First-principles data

* rhombohedral PtTe(10-11) slab in R-3m, 10.1 Å thick film: PBEsol DOS near EF (about ±0.2 eV) 0.562 states/eV per atom
* Fe, (001)-cut slab, around 14 angstroms thick, outermost iron swapped out for cobalt: r2SCAN DOS near EF (about ±0.2 eV) 0.779 states/eV per atom, spin polarization near the Fermi level -67.66 %, maximum spin magnetic moment on a single atom 2.740 Bohr magnetons
* tetragonal Ta2Te in P4/nmm: r2SCAN DOS near EF (about ±0.2 eV) 0.646 states/eV per atom
* CSnZr2 MAX phase(11-20) slab, 6.8 Å thick film: PBE DOS near EF (about ±0.2 eV) 0.704 states/eV per atom
* NaLi6Sc in R-3m, (10-10) surface, 5.8 Å film: RPBE DOS near EF (about ±0.2 eV) 0.863 states/eV per atom
* Si3CGe2 in Imm2, (100) surface, 5.5 Å film: PBE DOS near EF (about ±0.2 eV) 0.400 states/eV per atom
* TiRhCoAl in P4mm: r2SCAN DOS near EF (about ±0.2 eV) 0.591 states/eV per atom, ⟨vF⟩ 2.655 10⁵ m/s
* monoclinic NbSi4W(100) slab in C2/m, 8.0 Å thick film: r2SCAN DOS near EF (about ±0.2 eV) 0.547 states/eV per atom
* tetragonal C2NTaZr2 in I4/mmm: LDA (VWN) DOS near EF (about ±0.2 eV) 0.291 states/eV per atom
* Sc2AlAs3 in Immm, (001) surface, 5.7 Å film: PBEsol DOS near EF (about ±0.2 eV) 0.540 states/eV per atom
* face-centered cubic Au(001) slab, 12.4 Å thick film: PBEsol DOS near EF (about ±0.2 eV) 0.271 states/eV per atom
* gamma′-AlNi3(111) slab in Pm-3m, 4.1 Å thick film: r2SCAN DOS near EF (about ±0.2 eV) 0.696 states/eV per atom, spin polarization near the Fermi level -56.75 %, maximum spin magnetic moment on a single atom 0.484 Bohr magnetons
* Mo, (110)-cut slab, ~9 Å thick: PW91 DOS near EF (about ±0.2 eV) 0.974 states/eV per atom
* Ag3Pd, (100)-cut slab, around 10 angstroms thick, outermost palladium swapped out for magnesium: PBE DOS near EF (about ±0.2 eV) 0.366 states/eV per atom
* Pt3PdBi8 in R-3, (0001) surface, 7.8 Å film: PBE DOS near EF (about ±0.2 eV) 0.605 states/eV per atom
* tetragonal AgInY(110) slab in I4mm, 12.4 Å thick film: PBE DOS near EF (about ±0.2 eV) 0.697 states/eV per atom
* Cd3Mg, (111)-cut slab, around 10 angstroms thick, outermost cadmium swapped out for palladium: PBE (remark: doubtful) DOS near EF (about ±0.2 eV) 0.437 states/eV per atom
* hexagonal GeSn(11-20) slab in P63/mmc, 9.7 Å thick film: PBEsol DOS near EF (about ±0.2 eV) 0.532 states/eV per atom
* monoclinic MoPdS6Ti in Cm, two-dimensional crystal, 2 monolayers: optB88-vdW DOS near EF (about ±0.2 eV) 0.219 states/eV per atom
* orthorhombic CNTi2(001) slab in Pmmn, 12.0 Å thick film: PBEsol DOS near EF (about ±0.2 eV) 0.307 states/eV per atom
* hexagonal SiZr in P63/mmc: r2SCAN (remark: doubtful) DOS near EF (about ±0.2 eV) 0.292 states/eV per atom
* tetragonal BiIn in P4/nmm: PBE DOS near EF (about ±0.2 eV) 0.281 states/eV per atom, ⟨vF⟩ 6.010 10⁵ m/s
* In in I4/mmm, (100) surface, 11.5 Å film: PBEsol DOS near EF (about ±0.2 eV) 0.522 states/eV per atom
* orthorhombic B2CoFe in Pmc21: LDA DOS near EF (about ±0.2 eV) 0.661 states/eV per atom, spin polarization near the Fermi level -58.94 %, maximum spin magnetic moment on a single atom 0.977 Bohr magnetons